Calculated properties

Calculations on the elementary step SiBrI2* + * → SiI2* + Br* on tetragonal MoSi2(112) with Si termination with harmonic transition-state theory on r2SCAN+rVV10//rev-vdW-DF2 (remark: the same calculation in rev-vdW-DF2 missed its lab check on barriers; a pose with a barely broken bond is lower; the surface itself rearranges) yield a log10 of the reverse rate constant in s⁻¹ at 300 °C, per site at unit coverages of 3.3.
With harmonic transition-state theory on rev-vdW-DF2, we obtain for the reaction RuF* → Ru* + F* on Ru(0001) precovered with 9.8 NH per nm² (A = 1.02 nm²) (remark: this method missed its lab check on clean surfaces' barriers; the layer rearranges into a higher form than its reference, and a lower one may exist; the barrier may be too high, as the path starts above the reactants' lowest state) a log10 of the reverse rate constant in s⁻¹ at 300 °C, per site at unit coverages of 6.8.
With harmonic transition-state theory on optB88-vdW//rev-vdW-DF2, we obtain for CHC(ads) → C2(ads) + H(ads) on Mo(110) at an O precoverage of 14.3 nm⁻² (A = 1.12 nm²) (remark: the same calculation in rev-vdW-DF2 missed its lab check on clean surfaces' barriers; the surface itself rearranges; the layer rearranges into a higher form than its reference, and a lower one may exist; an adsorbed atom has sunk below the surface; the search may have missed a lower arrangement of the layer; no saddle, and the path may rise further) a log10 of the reverse rate constant in s⁻¹ at 300 °C, per site at unit coverages of -1.5.